First-principles data

At the r2SCAN+rVV10 level, CsKWSe4 (space group P21/m, no. 11) shows a Cs 5p orbital occupancy per atom of 6.0, a centroid of the occupied Cs 5p PDOS (E_VBM = 0) of -7.83 eV, a K 3p orbital occupancy per atom of 6.0, a centroid of the occupied K 3p PDOS (E_VBM = 0) of -13.28 eV, a W 5d orbital occupancy per atom of 4.7 and a Se 4p orbital occupancy per atom of 4.6.

At the r2SCAN level, Pd7Ge2Sb (space group I4/mmm, no. 139) shows a Sb 5s orbital occupancy per atom of 1.6, a barycentre of the filled part of the Sb 5s band referenced to the Fermi energy of -10.05 eV, a Sb 5p orbital occupancy per atom of 3.2 and a barycentre of the filled part of the Sb 5p band referenced to the Fermi energy of -4.50 eV.

At the r2SCAN+rVV10 level, C16H12I2N4O2 (space group P-1, no. 2) shows a C 2p orbital occupancy per atom of 2.7, a centroid of the occupied C 2p PDOS (E_VBM = 0) of -5.57 eV, a H 1s orbital occupancy per atom of 0.6, a centroid of the occupied H 1s PDOS (E_VBM = 0) of -6.78 eV, an O 2p orbital occupancy per atom of 4.6 and a centroid of the occupied O 2p PDOS (E_VBM = 0) of -4.99 eV.

At the r2SCAN+U+rVV10 level, Fe(SO4)2 (space group C2/m, no. 12) shows a Fe 3d orbital occupancy per atom of 5.6, a barycentre of the filled part of the Fe 3d band referenced to the Fermi energy of -6.01 eV, a S 3p orbital occupancy per atom of 1.2, a barycentre of the filled part of the S 3p band referenced to the Fermi energy of -6.27 eV, an O 2p orbital occupancy per atom of 4.8 and a barycentre of the filled part of the O 2p band referenced to the Fermi energy of -3.17 eV.

According to r2SCAN, LaNi2 (space group I41/amd) has a La 5d orbital occupancy per atom of 2.3, a barycentre of the filled part of the La 5d band referenced to the Fermi energy of -2.41 eV, a La 4f orbital occupancy per atom of 0.2, a barycentre of the filled part of the La 4f band referenced to the Fermi energy of -1.72 eV, a Ni 3d orbital occupancy per atom of 8.9 and a barycentre of the filled part of the Ni 3d band referenced to the Fermi energy of -1.81 eV.

According to r2SCAN, HfTaMnFe (space group F-43m, no. 216) has a Fe 3d orbital occupancy per atom of 6.9 and a barycentre of the filled part of the Fe 3d band referenced to the Fermi energy of -2.21 eV.

According to r2SCAN+U, Cs2CoSiO4 (space group Cmc21, no. 36) has a Cs 5p orbital occupancy per atom of 5.9, a centroid of the occupied Cs 5p PDOS (E_VBM = 0) of -7.68 eV, a Co 3d orbital occupancy per atom of 7.2, a centroid of the occupied Co 3d PDOS (E_VBM = 0) of -2.55 eV, a Si 3p orbital occupancy per atom of 0.9 and a centroid of the occupied Si 3p PDOS (E_VBM = 0) of -4.25 eV.

According to r2SCAN, LaAgZn2 (space group Cmcm) has a La 5d orbital occupancy per atom of 2.8, a barycentre of the filled part of the La 5d band referenced to the Fermi energy of -2.06 eV, a La 4f orbital occupancy per atom of 0.2, a barycentre of the filled part of the La 4f band referenced to the Fermi energy of -1.49 eV, an Ag 4d orbital occupancy per atom of 9.8 and a barycentre of the filled part of the Ag 4d band referenced to the Fermi energy of -5.20 eV.

According to r2SCAN, ScZr2Cu4Si4 (space group Immm) has a Si 3p orbital occupancy per atom of 3.3 and a barycentre of the filled part of the Si 3p band referenced to the Fermi energy of -3.86 eV.

At the r2SCAN level, Fe2GaAl (space group I4/mmm) shows an Al 3p orbital occupancy per atom of 2.4 and a barycentre of the filled part of the Al 3p band referenced to the Fermi energy of -4.29 eV.

According to r2SCAN+U+rVV10, Rb2NaCrCl6 (space group Fm-3m) has a Rb 4p orbital occupancy per atom of 6.0, a centroid of the occupied Rb 4p PDOS (E_VBM = 0) of -8.58 eV, a Cr 3d orbital occupancy per atom of 4.4, a centroid of the occupied Cr 3d PDOS (E_VBM = 0) of -1.90 eV, a Cl 3p orbital occupancy per atom of 5.6 and a centroid of the occupied Cl 3p PDOS (E_VBM = 0) of -1.45 eV.

At the r2SCAN level, ScZnIn2 (space group Ama2, no. 40) shows a Sc 3d orbital occupancy per atom of 2.1, a barycentre of the filled part of the Sc 3d band referenced to the Fermi energy of -1.72 eV, a Zn 3d orbital occupancy per atom of 10, a barycentre of the filled part of the Zn 3d band referenced to the Fermi energy of -7.48 eV, an In 5s orbital occupancy per atom of 1.2 and a barycentre of the filled part of the In 5s band referenced to the Fermi energy of -5.86 eV.

According to r2SCAN, Rb2Ca2UO6 (space group C2/m, no. 12) has an O 2p orbital occupancy per atom of 4.9 and a centroid of the occupied O 2p PDOS (E_VBM = 0) of -1.48 eV.

According to r2SCAN, Y4As3S (space group I4/mmm, no. 139) has an Y 4d orbital occupancy per atom of 2.0, an As 4s orbital occupancy per atom of 1.5, a barycentre of the filled part of the As 4s band referenced to the Fermi energy of -11.19 eV, an As 4p orbital occupancy per atom of 4.0, a barycentre of the filled part of the As 4p band referenced to the Fermi energy of -3.09 eV and a S 3p orbital occupancy per atom of 4.7.

At the r2SCAN level, Na4ScIn3Si8O24 (space group C2, no. 5) shows a Sc 3d orbital occupancy per atom of 1.1, a centroid of the occupied Sc 3d PDOS (E_VBM = 0) of -2.71 eV, an In 5s orbital occupancy per atom of 0.5, a centroid of the occupied In 5s PDOS (E_VBM = 0) of -5.34 eV, an In 5p orbital occupancy per atom of 0.7 and a centroid of the occupied In 5p PDOS (E_VBM = 0) of -3.57 eV.

At the r2SCAN level, YbIr2 (space group Fd-3m) shows an Yb 5d orbital occupancy per atom of 2.1, a barycentre of the filled part of the Yb 5d band referenced to the Fermi energy of -3.25 eV, an Yb 4f orbital occupancy per atom of 13.5, a barycentre of the filled part of the Yb 4f band referenced to the Fermi energy of -0.87 eV, an Ir 5d orbital occupancy per atom of 7.9 and a barycentre of the filled part of the Ir 5d band referenced to the Fermi energy of -2.98 eV.

At the r2SCAN level, Pd8Ag2Bi (space group C2/m) shows a Pd 4d orbital occupancy per atom of 9.4, a barycentre of the filled part of the Pd 4d band referenced to the Fermi energy of -2.33 eV, an Ag 4d orbital occupancy per atom of 9.8, a barycentre of the filled part of the Ag 4d band referenced to the Fermi energy of -4.25 eV, a Bi 6s orbital occupancy per atom of 1.7 and a barycentre of the filled part of the Bi 6s band referenced to the Fermi energy of -11.62 eV.

According to r2SCAN, PuAl4 (space group Imma, no. 74) has a Pu 6d orbital occupancy per atom of 3.2, a barycentre of the filled part of the Pu 6d band referenced to the Fermi energy of -2.70 eV, a Pu 5f orbital occupancy per atom of 5.4, a barycentre of the filled part of the Pu 5f band referenced to the Fermi energy of -0.93 eV, an Al 3p orbital occupancy per atom of 1.9 and a barycentre of the filled part of the Al 3p band referenced to the Fermi energy of -3.23 eV.

According to r2SCAN+rVV10, AlSb2Te2BrCl4 (space group C2/c, no. 15) has an Al 3p orbital occupancy per atom of 1.5, a Sb 5s orbital occupancy per atom of 1.9, a centroid of the occupied Sb 5s PDOS (E_VBM = 0) of -8.44 eV, a Sb 5p orbital occupancy per atom of 2.6, a Te 5s orbital occupancy per atom of 1.9 and a centroid of the occupied Te 5s PDOS (E_VBM = 0) of -10.86 eV.

At the r2SCAN level, CaLa2Ni2Pt7 (space group R-3m, no. 166) shows a Pt 5d orbital occupancy per atom of 9.0 and a barycentre of the filled part of the Pt 5d band referenced to the Fermi energy of -3.54 eV.

At the r2SCAN level, Sr2NiCuSn4 (space group Amm2, no. 38) shows a Sn 5p orbital occupancy per atom of 3.2 and a barycentre of the filled part of the Sn 5p band referenced to the Fermi energy of -2.56 eV.

At the r2SCAN+rVV10 level, C26H22Cu3N8O10 (space group P-1, no. 2) shows a N 2p orbital occupancy per atom of 3.3, a centroid of the occupied N 2p PDOS (E_VBM = 0) of -5.80 eV, a H 1s orbital occupancy per atom of 0.6 and a centroid of the occupied H 1s PDOS (E_VBM = 0) of -7.11 eV.

At the r2SCAN level, La4Cu3Ag (space group Pmm2, no. 25) shows a La 5d orbital occupancy per atom of 2.3, a barycentre of the filled part of the La 5d band referenced to the Fermi energy of -1.63 eV, a La 4f orbital occupancy per atom of 0.1, a barycentre of the filled part of the La 4f band referenced to the Fermi energy of -1.49 eV, a Cu 3d orbital occupancy per atom of 9.7 and a barycentre of the filled part of the Cu 3d band referenced to the Fermi energy of -3.19 eV.

At the r2SCAN level, La2PdPt (space group R-3m) shows a Pt 5d orbital occupancy per atom of 8.9 and a barycentre of the filled part of the Pt 5d band referenced to the Fermi energy of -3.59 eV.

At the r2SCAN+rVV10 level, Tl2CdBr3F (space group Immm, no. 71) shows a Br 4p orbital occupancy per atom of 5.5, a centroid of the occupied Br 4p PDOS (E_VBM = 0) of -1.74 eV, a F 2p orbital occupancy per atom of 5.8 and a centroid of the occupied F 2p PDOS (E_VBM = 0) of -3.04 eV.

At the r2SCAN level, Ca3Mg7In4 (space group C2/m) shows an In 5s orbital occupancy per atom of 1.6, a barycentre of the filled part of the In 5s band referenced to the Fermi energy of -5.61 eV, an In 5p orbital occupancy per atom of 3.7 and a barycentre of the filled part of the In 5p band referenced to the Fermi energy of -1.76 eV.

At the r2SCAN level, AgIn4Ga5 (space group C2, no. 5) shows a Ga 4s orbital occupancy per atom of 1.2, a barycentre of the filled part of the Ga 4s band referenced to the Fermi energy of -5.88 eV, a Ga 4p orbital occupancy per atom of 2.0 and a barycentre of the filled part of the Ga 4p band referenced to the Fermi energy of -3.62 eV.

At the r2SCAN+rVV10 level, C3H5Cl3MnN2 (space group C2/c) shows a Mn 3d orbital occupancy per atom of 5.2, a centroid of the occupied Mn 3d PDOS (E_VBM = 0) of -2.05 eV, a C 2p orbital occupancy per atom of 2.8, a centroid of the occupied C 2p PDOS (E_VBM = 0) of -6.11 eV, a N 2p orbital occupancy per atom of 3.3 and a centroid of the occupied N 2p PDOS (E_VBM = 0) of -7.81 eV.

According to r2SCAN+rVV10, SrIn2Se4 (space group I422, no. 97) has an In 5s orbital occupancy per atom of 1.0, a centroid of the occupied In 5s PDOS (E_VBM = 0) of -5.56 eV, an In 5p orbital occupancy per atom of 1.6, a Se 4p orbital occupancy per atom of 4.7 and a centroid of the occupied Se 4p PDOS (E_VBM = 0) of -1.68 eV.

At the r2SCAN level, BaHf(AsO4)2 (space group P-3) shows an As 4p orbital occupancy per atom of 1.2, a centroid of the occupied As 4p PDOS (E_VBM = 0) of -4.50 eV, an O 2p orbital occupancy per atom of 5.0 and a centroid of the occupied O 2p PDOS (E_VBM = 0) of -2.15 eV.

According to r2SCAN, ZrWB2 (space group Amm2) has a Zr 4d orbital occupancy per atom of 3.0, a barycentre of the filled part of the Zr 4d band referenced to the Fermi energy of -3.24 eV, a W 5d orbital occupancy per atom of 4.9, a barycentre of the filled part of the W 5d band referenced to the Fermi energy of -3.24 eV, a B 2p orbital occupancy per atom of 2.5 and a barycentre of the filled part of the B 2p band referenced to the Fermi energy of -4.76 eV.

At the r2SCAN level, PbAu2F8 (space group I422, no. 97) shows a Pb 6s orbital occupancy per atom of 1.9, a centroid of the occupied Pb 6s PDOS (E_VBM = 0) of -4.29 eV, a Pb 6p orbital occupancy per atom of 0.6, a centroid of the occupied Pb 6p PDOS (E_VBM = 0) of -3.73 eV, an Au 5d orbital occupancy per atom of 8.6 and a centroid of the occupied Au 5d PDOS (E_VBM = 0) of -2.88 eV.